Cs2PbF6 [P63mc] was studied in r²SCAN+rVV10, where its magnetic moment equals 0.00 μB per atom.